MnC2O6 [R-3], sheet, 1 layer
functional: MS-B86bl
electron affinity: 5.58 eV

Ba1 Ca1 Pb1 Sr1 Te4 [P2/m, No. 10]
functional: LDA
remark: doubtful: it includes the strain energy of another functional's geometry
energy of mixing from Ba2SrCaTe4 and Pb2SrCaTe4 in the P2/m structure: 22.32 meV/atom

Hf1 N4 Ti2 Zr1 [R-3m, No. 166], W on the Hf site (W_Hf), 1 in 4
functional: r2SCAN
density of states within about 0.4 eV of the Fermi level: 0.380 states/eV per atom

Ga2 In1 Zr2 [P4/mbm, No. 127]
functional: LDA
density of states within about 0.4 eV of the Fermi level: 0.486 states/eV per atom

Na2ZrGe2SO6 [P1], close pair
functional: vdW-DF2
calculated widest gap near the Fermi level: 3.041 eV
calculated gap between filled and empty levels: 3.041 eV

Co3 Fe1 Ni8 [P-31m, No. 162]
functional: r2SCAN+rVV10
volume: 10.5 Å³ per atom

InAlPSb [Cm], neutral P vacancy (site 2 of 4), 32-atom cell
functional: SCAN
remark: doubtful: the moment doesn't fit the electron count, so bands are partly filled on this k-mesh
net spin moment of the cell: 0.778 μB
largest spin moment on one atom: 0.083 μB

Ag3 Al2 Cu2 [R3m, No. 160], Ni on the Cu site (Ni_Cu) (next to 6 Ag and 6 Cu), 1 in 8
functional: MACE-MPA-0 (machine-learned potential)
substitution energy: 0.32 eV

monoclinic ZrO2 (110) surface, 7.3 Å film
functional: optPBE-vdW
remark: doubtful: it includes the strain energy of another functional's geometry
surface energy: 1.43 J/m²
expt.: ZrO2 (monoclinic, P21/c): mean surface energy = 2.9 J/m² (surface enthalpy, hydrated surface, averaged over facets, calorimetry on nanoparticles)

MgLaPt [P4/nmm]
functional: TM
density of states within about 0.4 eV of the Fermi level: 0.691 states/eV per atom

Li2RhGa [F-43m]
functional: LAK
remark: doubtful
refractive index at 193 nm: 1.306

Cu3 Ni2 Pt1 [Pm, No. 6]
functional: r2SCAN
lattice constant a: 2.605 Å
lattice constant b: 4.193 Å
lattice constant c: 6.665 Å
density: 11.70 g/cm³
mean distance to the nearest neighbour: 2.480 Å
mean distance from Ni to its 12 nearest neighbours: 2.548 Å